When Li3Cl2At in #44 ((001)-plane biaxial strain: -2.4%) is calculated with PBEsol, the strain energy per atom is 1.299 meV per atom and the average in-plane normal stress (+ tensile, − compressive) is -0.375 GPa. When the yttrium bismuth oxide Y2BiO2 in #139 (uniaxial [100] strain of +4.5%, laterally clamped) is calculated with HISS (remark: doubtful), the strain energy per atom is 16.92 meV per atom. We ran TM on BaSr2ZnSi2O8 in P-3m1 (-1.5% biaxial strain in the (11-20) plane) and found that its strain energy per atom is 4.945 meV per atom and its average in-plane normal stress (+ tensile, − compressive) is -3.894 GPa. We ran PBEsol on ZnCdP4 in Pc (+3% shear strain between [010] and [001]) and found that its strain energy per atom is 2.201 meV per atom and its shearing stress is 1.119 GPa. When the tungsten aluminum oxide WAlO4 in #12 ((010)-plane biaxial strain: -1%) is calculated with r2SCAN, the strain energy per atom is 3.314 meV per atom and the average in-plane normal stress (+ tensile, − compressive) is -5.448 GPa. We ran PBEsol on cubic Li3Sb ((001)-plane biaxial strain: +2%) and found that its strain energy per atom is 1.827 meV per atom and its average in-plane normal stress (+ tensile, − compressive) is 0.870 GPa. We ran PBEsol on the cesium lead fluoride CsPb2F5 in #139 (-1.6% [100] uniaxial strain) and found that its strain energy per atom is 1.160 meV per atom and its uniaxial tensile stress (negative in compression) is -1.193 GPa. We ran PET-OMAD-S+D3(BJ) (machine-learned potential) on ZrBaAsPO8 in #8 ((001) biaxial strain, ε∥ = -2.4%, ε⊥ = 0) and found that its strain energy per atom is 8.473 meV per atom and its average in-plane normal stress (+ tensile, − compressive) is -3.913 GPa. We ran r2SCAN on ordered Sn0.125Si0.875 in #146 ((0001) biaxial strain, ε∥ = +4.5%, ε⊥ = 0) and found that its strain energy per atom is 43.81 meV per atom and its average in-plane normal stress (+ tensile, − compressive) is 7.130 GPa. When In2GaN3 in P-3m1 (-1.5% uniaxial strain along [0001]) is calculated with r2SCAN, the strain energy per atom is 3.209 meV per atom and the uniaxial tensile stress (negative in compression) is -5.703 GPa. We ran TPSS on the Y-Al compound YAl2 in #191 ((0001) biaxial strain, ε∥ = +2%, ε⊥ = 0) (remark: doubtful) and found that its strain energy per atom is 10.25 meV per atom. We ran PBEsol on Mg4Zn2S4TeSe in Cm (+1.5% shear strain between [001] and [010]) and found that its strain energy per atom is 0.260 meV per atom and its shearing stress is 0.237 GPa. When rutile SnO2 in P42/mnm (+1.5% biaxial strain in the (100) plane) is calculated with WC, the strain energy per atom is 4.400 meV per atom and the average in-plane normal stress (+ tensile, − compressive) is 3.869 GPa. We ran PBEsol on CN in #58 ((010)-plane biaxial strain: +1.6%) and found that its strain energy per atom is 9.416 meV per atom and its average in-plane normal stress (+ tensile, − compressive) is 15.46 GPa. When ordered Ga0.5Al0.5N in #166 (uniaxial [0001] strain of +2.25%, laterally clamped) is calculated with PBEsol, the strain energy per atom is 7.647 meV per atom and the uniaxial tensile stress (negative in compression) is 12.81 GPa. We ran LDA on the aluminum phosphide AlP in #136 ((100)-plane biaxial strain: +1.5%) and found that its strain energy per atom is 3.334 meV per atom and its average in-plane normal stress (+ tensile, − compressive) is 1.806 GPa. We ran r2SCAN on the beryllium zinc telluride BeZnTe2 in #115 (+0.75% [001] uniaxial strain) and found that its strain energy per atom is 0.256 meV per atom and its uniaxial tensile stress (negative in compression) is 0.445 GPa. When the calcium zirconium hafnium oxide CaZrHf2O7 in #5 ((001)-plane biaxial strain: +1%) is calculated with PBEsol, the strain energy per atom is 1.764 meV per atom and the average in-plane normal stress (+ tensile, − compressive) is 1.842 GPa. We ran LDA on L10 FeNi in #123 (uniaxial [100] strain of +3%, laterally clamped) (remark: doubtful) and found that its strain energy per atom is 11.36 meV per atom. We ran r2SCAN+D3(BJ) on bismuthinite (Bi2S3) in Pnma (+3.6% shear strain between [010] and [100]) and found that its strain energy per atom is 0.706 meV per atom and its shearing stress is 0.254 GPa. We ran LDA on ordered MgS0.5Se0.5 in #115 (-2.4% [001] uniaxial strain) and found that its strain energy per atom is 1.015 meV per atom and its uniaxial tensile stress (negative in compression) is -0.535 GPa. When Cu2Sb-type MnAlGe in P4/nmm (+2% uniaxial strain along [001]) is calculated with SevenNet-0 (machine-learned potential), the strain energy per atom is 2.274 meV per atom and the uniaxial tensile stress (negative in compression) is 2.457 GPa. When Ni3AgAu2In6 in R-3 (+1.5% biaxial strain in the (0001) plane) is calculated with PET-MAD-S 1.6 (machine-learned potential), the strain energy per atom is 3.640 meV per atom and the average in-plane normal stress (+ tensile, − compressive) is 1.913 GPa. When ordered Ga0.6Al0.4P0.4Sb0.6 in #160 ((0001)-plane biaxial strain: +1%) is calculated with r2SCAN, the strain energy per atom is 2.332 meV per atom and the average in-plane normal stress (+ tensile, − compressive) is 1.449 GPa.